DFT results

When one Rh adatom on free-standing monolayer h-BN with a four-atom hole (one N and its three neighbours) whose 6 rim atoms are replaced by O (adatom at its adsorption site, supercell with 68 sheet atoms) is calculated with r²SCAN+rVV10, the HOMO level, with the atom-side vacuum level as zero is -3.89 eV and the ε_LUMO relative to E_vac on the atom's side is -2.55 eV.
When self-localized holes in the peroxide configuration (q = +2) in an amorphous Ga-Zn-O network with 1 Ga to every 5 Zn (on atoms within a few Å of an O site at the top of the valence band, originally bonded to Zn at 1.93 Å, Zn at 2.01 Å, Zn at 2.04 Å, Zn at 2.08 Å, Fermi level at the conduction band minimum, against the perfect film) is calculated with DD-PBE0 (remark: a learned potential made the glass; not checked against measurements, and a related check on crystals missed; one site in one model), the E_form, charge state +2 is 4.90 eV.
When Hf(NEt2)4 adsorbed on Mo(110), with half a layer of O in threefold hollows (2×1) (intact molecule, surface coverage 0.55 nm^-2) is calculated with r²SCAN+rVV10 (remark: at best metastable, as a reacted form is lower in r2SCAN+rVV10), the largest change in C-N bond length on adsorption is 0.022 Å.
When a surface Hf atom (bonded to 6 O, and to N of the adsorbate; 0.8 Å below the adsorbate-free surface's top heavy atom) beside intact adsorbed SiMe3(NMe2) on bare (-111) surface of monoclinic HfO2 (areal coverage of 0.76 per square nanometer) is calculated with r²SCAN ΔSCF on r²SCAN+rVV10 geometries (remark: its lab check passed, but had no case like this; less sure for a transition metal in a compound), the Hf 4f7/2 binding energy shift relative to the substrate peak is -0.12 eV, the initial-state contribution to the substrate-referenced hafnium 4f7/2 binding-energy shift is -0.16 eV and the final-state (screening) contribution to the Hf 4f7/2 binding energy shift from the substrate line is 0.04 eV.